{"compound": "N on S's site beside N on S's site in the same plane in free-standing monolayer 2H-MoS2", "method": "r2SCAN+rVV10", "remark": "not checked against measurements", "binding energy (positive if they attract) (between neutral defects) [eV]": 0.20}
{"compound": "substitutional Re on the W site next to Se vacancy in freestanding 2H-WSe2 monolayer", "method": "HSE06 hybrid DFT", "remark": "not checked against measurements", "binding energy (positive if they attract) (between neutral defects) [eV]": 0.77}
{"compound": "Al3Y", "space_group": "P63/mmc", "system": "Y on Al's site paired with one Al vacancy", "method": "RPBE", "remark": "not checked against measurements", "binding energy (positive if they attract) (Al vacancy and Y on Al's site) [eV]": 0.97}
{"compound": "LaSi2", "space_group": "I41/amd", "system": "La-Si divacancy", "method": "r2SCAN meta-GGA", "remark": "not checked against measurements", "binding energy (positive if they attract) (Si vacancy and La vacancy) [eV]": 0.00}
{"compound": "osmium monosilicide", "space_group": "Pm-3m", "system": "Os_Si-V_Si pair", "method": "RPBE", "remark": "not checked against measurements; uses lower magnetic states in which it wasn't relaxed", "binding energy (positive if they attract) (Si vacancy and Os on Si's site) [eV]": 0.32}
{"compound": "O_B–H_ad complex in free-standing monolayer h-BN", "method": "HSE06 hybrid DFT", "remark": "the same atoms are lower as another defect; depends on the cell's size; not checked against measurements", "binding energy (positive if they attract) (between neutral defects) [eV]": 4.83}
{"compound": "vanadium on Hf's site beside a vacancy of S in free-standing monolayer 1T-HfS2", "method": "r2SCAN+rVV10", "remark": "not checked against measurements", "binding energy (positive if they attract) (between neutral defects) [eV]": 1.98}
{"compound": "free-standing monolayer 2H-WS2 with W replacing S next to a vacancy of S in the opposite S plane", "method": "r2SCAN+rVV10", "remark": "not checked against measurements", "binding energy (positive if they attract) (between neutral defects) [eV]": 0.25}